First-principles data

compound; symmetry; case; method; remark; result
amorphous In-Zn oxide (In:Zn = 1:2); -; "Zn atom (neighbours O at 1.92, 1.96 and 2.06 Å; H at 1.63 Å; nearest metal Zn at 2.91 Å; 1.63 Å from the defect) at interstitial H (charge -1; as H on metal; nearest metals Zn at 1.6 Å, Zn at 1.8 Å, Zn at 2.3 Å, Zn at 3.1 Å and In at 3.3 Å)"; LAK ΔSCF on r²SCAN geometries; "not checked against measurements; a learned potential made the glass; usually not the lowest form at this charge; includes a lasting rearrangement of the glass; without the cell's charged background, about 0.2 eV higher per unit of positive charge"; core-level Zn 2p binding-energy shift (relative to its element's mean in the defect-free film) -0.11 eV
amorphous In-Ga-Zn-O (In:Ga:Zn = 1:1:2); -; "Zn atom (neighbours O at 1.88, 1.91 and 2.00 Å; H at 1.80 Å; nearest metal In at 3.05 Å; 1.8 Å from the defect) at an O vacancy holding two H (charge +2; as one H on metal and a hydroxyl; the missing O was bonded to 1 In, 1 Ga and 2 Zn; nearest metals In at 2.0 Å, Zn at 2.2 Å, Zn at 2.4 Å, Ga at 2.6 Å and Zn at 3.5 Å)"; HSE06 ΔSCF on r²SCAN geometries; "not checked against measurements; a learned potential made the glass; includes a lasting rearrangement of the glass; without the cell's charged background, about 0.2 eV higher per unit of positive charge"; core-level Zn 2p binding-energy shift (relative to its element's mean in the defect-free film) 0.55 eV
amorphous In-Ga-Zn-O (In:Ga:Zn = 3:1:2); -; "Zn atom (neighbours O at 1.89, 1.97 and 2.07 Å; H at 1.62 Å; nearest metal Zn at 2.62 Å; 1.62 Å from the defect) at an O vacancy holding two H (charge 0; as two H on metals; the missing O was bonded to 2 In, 1 Ga and 1 Zn; nearest metals In at 2.1 Å, In at 2.1 Å, Ga at 2.3 Å, Zn at 2.8 Å and Ga at 3.3 Å)"; r²SCAN ΔSCF; "not checked against measurements; a learned potential made the glass; includes a lasting rearrangement of the glass"; core-level Zn 2p binding-energy shift (relative to its element's mean in the defect-free film) -0.30 eV
amorphous In-Ga-Zn-O (In:Ga:Zn = 1:1:4); -; "Zn atom (neighbours O at 1.87, 1.97 and 1.97 Å; H at 1.68 Å; nearest metal In at 2.66 Å; 1.68 Å from the defect) at interstitial H (charge -1; as H on metal; nearest metals Zn at 1.7 Å, In at 1.8 Å, Zn at 2.6 Å, Ga at 3.2 Å and Zn at 3.2 Å)"; r²SCAN ΔSCF; "not checked against measurements; a learned potential made the glass; usually not the lowest form at this charge; without the cell's charged background, about 0.2 eV higher per unit of positive charge"; core-level Zn 2p binding-energy shift (relative to its element's mean in the defect-free film) 0.10 eV
amorphous In-Ga-Zn-O (In:Ga:Zn = 1:3:2); -; "Zn atom (neighbours O at 1.91, 1.96, 1.97 and 2.11 Å; nearest metal Ga at 3.07 Å; 3.98 Å from the defect) at an O vacancy (charge +2; the missing O was bonded to 2 In, 1 Ga and 1 Zn; nearest metals Ga at 2.1 Å, In at 2.3 Å, Zn at 2.5 Å, In at 2.7 Å and Ga at 3.6 Å)"; LAK ΔSCF on r²SCAN geometries; "not checked against measurements; a learned potential made the glass; includes a lasting rearrangement of the glass; without the cell's charged background, about 0.2 eV higher per unit of positive charge"; core-level Zn 2p binding-energy shift (relative to its element's mean in the defect-free film) -0.03 eV
amorphous In-Ga-Zn-O (In:Ga:Zn = 4:2:3); -; "Zn atom (neighbours O at 1.95, 1.99, 2.01 and 2.19 Å; nearest metal Zn at 2.77 Å; 2.56 Å from the defect) at an O vacancy (charge +2; the missing O was bonded to 2 In, 1 Ga and 1 Zn; nearest metals Ga at 2.0 Å, In at 2.1 Å, In at 2.5 Å, Zn at 2.6 Å and Zn at 3.2 Å)"; LAK ΔSCF on r²SCAN geometries; "not checked against measurements; a learned potential made the glass; without the cell's charged background, about 0.2 eV higher per unit of positive charge"; core-level Zn 2p binding-energy shift (relative to its element's mean in the defect-free film) 1.03 eV
non-crystalline InGaZnO4; -; "Zn atom (neighbours O at 1.93, 1.98, 2.07 and 2.14 Å; nearest metal Ga at 3.06 Å; 2.06 Å from the defect) at an O vacancy (charge +2; the missing O was bonded to 1 Ga and 3 Zn; nearest metals Zn at 2.1 Å, Zn at 2.1 Å, Ga at 2.1 Å, Zn at 2.3 Å and Ga at 3.1 Å)"; HSE06 ΔSCF on r²SCAN geometries; "not checked against measurements; a learned potential made the glass; without the cell's charged background, about 0.2 eV higher per unit of positive charge"; core-level Zn 2p binding-energy shift (relative to its element's mean in the defect-free film) 0.96 eV
a-HfO2/a-In3GaZn2O8 stack; -; "Zn atom (bonded to 3 O at 1.90 to 1.98 Å and 1 F at 1.99 Å; bonded to the added F; 1.4 Å into the amorphous In3GaZn2O8 from the interface) at an O vacancy with added F (charge +1; 0.6 Å into the amorphous In3GaZn2O8 from the interface) in a stack"; HSE06 ΔSCF; "atoms' shifts narrowly missed their lab check; one small model of the interface; includes a wider rearrangement of the stack"; core-level Zn 2p binding-energy shift (relative to the mean line inside the amorphous In3GaZn2O8 without the defect) 0.48 eV
amorphous In-Ga-Zn-O (In:Ga:Zn = 2:3:1); -; "Zn atom (neighbours O at 1.94, 1.94 and 1.98 Å; H at 1.62 Å; nearest metal Zn at 2.88 Å; 1.62 Å from the defect) at interstitial H (charge -1; as H on metal; nearest metals Zn at 1.6 Å, Ga at 1.9 Å, Zn at 2.3 Å, Ga at 2.8 Å and Ga at 3.0 Å)"; LAK ΔSCF on r²SCAN geometries; "not checked against measurements; a learned potential made the glass; usually not the lowest form at this charge; without the cell's charged background, about 0.2 eV higher per unit of positive charge"; core-level Zn 2p binding-energy shift (relative to its element's mean in the defect-free film) -0.13 eV
amorphous In-Ga-Zn-O (In:Ga:Zn = 2:2:1); -; "Zn atom (neighbours O at 1.99, 2.03, 2.05, 2.09 and 2.44 Å; nearest metal Zn at 2.97 Å), pristine structure from quench run 6"; LAK ΔSCF on r²SCAN geometries; "not checked against measurements; a learned potential made the glass"; core-level Zn 2p binding-energy shift (relative to its element's mean in the defect-free film) 0.11 eV
diamond cubic Si; Fd-3m, no. 227; complex formed by Se on a lattice site and Zn on a lattice site, charge 0, atom: Zn with 3 Si at 2.33 Å and 1 Se at 2.63 Å, part of the defect; HSE06 ΔSCF on r²SCAN geometries; "such values missed their lab check, which had only other elements; one k-point can split like atoms by about 0.3 eV"; core-level Zn 2p binding-energy shift (relative to Zn on Si's site at charge -2) 1.05 eV
amorphous In-Ga-Zn-O (In:Ga:Zn = 3:1:1); -; "Zn atom (neighbours O at 1.93, 1.96, 2.00 and 2.09 Å; nearest metal In at 2.90 Å; 2.22 Å from the defect) at an O vacancy (charge +2; the missing O was bonded to 2 In and 2 Zn; nearest metals Zn at 2.2 Å, Zn at 2.7 Å, In at 2.9 Å, Ga at 3.1 Å and Ga at 3.1 Å)"; HSE06 ΔSCF on r²SCAN geometries; "not checked against measurements; a learned potential made the glass; without the cell's charged background, about 0.2 eV higher per unit of positive charge"; core-level Zn 2p binding-energy shift (relative to its element's mean in the defect-free film) 0.53 eV
amorphous In-Ga-Zn-O (In:Ga:Zn = 1:2:1); -; "Zn atom (neighbours O at 1.87, 1.87 and 2.04 Å; nearest metal Ga at 3.18 Å; 2.24 Å from the defect) at an O vacancy (charge +2; the missing O was bonded to 1 Ga and 3 Zn; nearest metals Zn at 2.2 Å, Zn at 2.4 Å, Ga at 2.7 Å, Zn at 2.9 Å and In at 3.5 Å)"; LAK ΔSCF on r²SCAN geometries; "not checked against measurements; a learned potential made the glass; without the cell's charged background, about 0.2 eV higher per unit of positive charge"; core-level Zn 2p binding-energy shift (relative to its element's mean in the defect-free film) 0.95 eV
amorphous In-Ga-Zn-O (In:Ga:Zn = 5:1:6); -; "Zn atom (with a share of the trapped electrons; neighbours O at 1.94, 1.96 and 2.03 Å; nearest metal In at 2.64 Å; 2.23 Å from the defect) at an O vacancy (charge 0; the missing O was bonded to 2 In and 2 Zn; nearest metals In at 1.4 Å, Zn at 2.2 Å, Zn at 2.6 Å, Zn at 2.6 Å and In at 2.7 Å)"; HSE06 ΔSCF on r²SCAN geometries; "not checked against measurements; a learned potential made the glass"; core-level Zn 2p binding-energy shift (relative to its element's mean in the defect-free film) 0.10 eV
amorphous Ga-Zn-O with Ga:Zn = 1:5; -; "Zn atom (with a share of the trapped electrons; neighbours O at 1.95 and 1.99 Å; nearest metal Zn at 2.39 Å; 1.36 Å from the defect) at an O vacancy (charge 0; the missing O was bonded to 4 Zn; nearest metals Zn at 1.4 Å, Zn at 1.9 Å, Zn at 1.9 Å, Ga at 3.3 Å and Zn at 3.5 Å)"; HSE06 ΔSCF on r²SCAN geometries; "not checked against measurements; a learned potential made the glass"; core-level Zn 2p binding-energy shift (relative to its element's mean in the defect-free film) 0.67 eV
amorphous In-Zn oxide (In:Zn = 1:3); -; metal with a share of the trapped electrons at an O vacancy (charge 0); LAK ΔSCF on r²SCAN geometries; "not checked against measurements; a learned potential made the glass; some sites may ionize in a larger cell; some sites aren't minima in HSE06; some sites include a lasting rearrangement of the glass"; "core-level Zn 2p binding-energy shift (relative to its element's mean in the defect-free film, mean over 8 sites where that is Zn) -0.07 eV; core-level Zn 2p binding-energy shift (relative to its element's mean in the defect-free film, lowest of 8 sites where that is Zn) -0.28 eV; core-level Zn 2p binding-energy shift (relative to its element's mean in the defect-free film, highest of 8 sites where that is Zn) 0.15 eV; scatter (1σ) of the core-level Zn 2p binding-energy shift (over 8 sites where that is Zn) 0.16 eV"